First-principles data

The (110) face of HfNbN$_2$ in No. 57 (8.0 Å thick layer) was studied in HISS+SOC, where its electronic DOS in a window of about ±0.2 eV centered on the Fermi energy equals 0.323 states/eV per atom.
The (110) face of BaSrAgBi in No. 216 (5.7 Å thick layer) was studied in DFT-LDA (remark: doubtful), where its computed minimum direct band gap equals 0.675 eV.
Within r2SCAN+D3(BJ), a neutral carbon vacancy in V$_2$CS$_2$ in No. 164 (35-atom simulation cell) is found to have an electronic DOS in a window of about ±0.4 eV centered on the Fermi energy of 0.456 states/eV per atom.
MnCo$_3$B$_2$ in No. 42 was studied in GGA-PBEsol, where its electronic DOS in a window of about ±0.2 eV centered on the Fermi energy equals 0.901 states/eV per atom, its electron spin polarization in an energy window around E$_F$ equals -14.16 % and its maximum local spin moment equals 2.134 Bohr magnetons.
The (100) surface of WAl in P4/nmm (13.0 Å film) was studied in HSE, where its workfunction equals 4.17 eV.
Within HSE, a neutral nickel vacancy (site 4 of 4) in Sc$_3$Ni$_7$P$_4$ in No. 12 (28-atom simulation cell) is found to have an electronic DOS in a window of about ±0.4 eV centered on the Fermi energy of 0.397 states/eV per atom.
Ni$_3$CuAl$_3$ in No. 160 was studied in DFT-LDA, where its electronic DOS in a window of about ±0.2 eV centered on the Fermi energy equals 0.948 states/eV per atom.
Within HSE, the (110) face of TiNb$_2$Mo$_3$ in No. 123 (4.5 Å thick layer) is found to have an electronic DOS in a window of about ±0.2 eV centered on the Fermi energy of 0.962 states/eV per atom.